Crystal & Case & Theory & Remark & Result \\
\hline
fluorosilicate glass (SiOF) with 7% F (modelled as Si36F8O68) & reaction Si-F + HCl → Si-Cl + HF of one molecule with one Si-F bond, mean over 3 typical bonds & r2SCAN+rVV10 & this method missed its lab check on reaction energies; the glass is a bond-switching model & reaction energy (relative to the gas-phase molecule and pristine glass, by-product in the gas phase, negative if exothermic) 0.63 eV \\
clean W(110) & reaction HfCp2Cl2 → C10H9Cl2Hf* + H* (by C-H scission; HfCp2Cl2 = dichlorobis(cyclopentadienyl)hafnium) at a full inhibitor layer of acetic acid (bound by AcOH → C2H3O2* + ½ H2; 7.4 per nm²), surface cell area 1.48 nm² & optB88-vdW//r2SCAN+rVV10 & not checked against measurements; from a constrained structure, not a true saddle; the inhibitors move aside, over an unknown barrier & transition-state energy relative to the separated reactants 5.81 eV; activation energy from the adsorbed state 6.47 eV; change in transition-state energy on inhibition, inhibited minus uninhibited, most favourable site on each surface 7.34 eV \\